Simulation summary

Ga4AsN3 (P-43m), Pb substituting for Ga, 1 in 16 by PET-OMAD-S+D3(BJ) (machine-learned potential) → ΔE_sub 2.43 eV
InGaAl2O6 (Cm), Cd substituting for Al (Cd(Al)) (6-fold site), 1-in-6 replacement by PBEsol → ΔE_sub 6.39 eV
TiPbS2Se2 (P3m1), Nb substituting for Pb (Nb(Pb)), 1-in-4 replacement by MACE-MPA-0 (machine-learned potential) (remark: doubtful: it includes the strain energy of another functional's geometry) → ΔE_sub -2.99 eV
Na2LiSbO4 (P-6m2), In substituting for Li, under -1% of biaxial strain in the (0001) plane (on the ordered crystal's own axes), 1 in 4 by PBE+D3(BJ) (remark: doubtful: it includes the strain energy of another functional's geometry) → ΔE_sub -0.61 eV
Th2SbN2 (I4/mmm), Bi substituting for Sb (Bi(Sb)), -2% biaxial strain in the (001) plane, 1/5 doping by r2SCAN+SOC (remark: doubtful: it includes the strain energy of another functional's geometry) → ΔE_sub 0.08 eV
Li11Mg (P-6m2), Zn substituting for Li (Zn(Li)) (site 4 of 6), 1-in-44 replacement by PBE (remark: doubtful: it includes the strain energy of another functional's geometry) → ΔE_sub -0.28 eV
Ti4BNS2 (P-3m1), O substituting for N, 1 in 4 by PBEsol → ΔE_sub -0.89 eV
InAlPAs (Pm), Mg substituting for In (Mg(In)) (site 2 of 3), 1-in-6 replacement by r2SCAN → ΔE_sub 0.15 eV
ordered Zr0.5Ti0.5N (R-3m), Pb substituting for Ti (Pb(Ti)), 1-in-7 replacement by r2SCAN → ΔE_sub 7.88 eV
willemite-II silicon nitride (I-43d), Ce substituting for Si (Ce(Si)), 1-in-12 replacement by PBEsol (remark: doubtful) → ΔE_sub 1.44 eV
ZrTi2 (P-6m2), Mo substituting for Zr (Mo(Zr)), 1-in-12 replacement by PET-OMAD-S (machine-learned potential) → ΔE_sub 0.07 eV
body-centered cubic rubidium, Na on a lattice site (Na(Rb)), 1-in-32 replacement by PBE → ΔE_sub 0.15 eV
Ge6Si (P1), Sb substituting for Ge (Sb(Ge)) (site 1 of 12), 1-in-24 replacement by r2SCAN (remark: doubtful: it includes the strain energy of another functional's geometry) → ΔE_sub 0.99 eV
Y4P2S3 (P-6m2), I substituting for S, 1 in 9 by MS2 (remark: doubtful: it includes the strain energy of another functional's geometry) → ΔE_sub 2.66 eV
Sn2GeSi3N8 (C2), In substituting for Si (In(Si)) (site 1 of 2), 1-in-6 replacement by PET-OMat-S (machine-learned potential) → ΔE_sub 4.13 eV
LiC (Immm), Na substituting for Li (Na(Li)), 1-in-16 replacement by PET-OMAD-S+D3(BJ) (machine-learned potential) → ΔE_sub 0.86 eV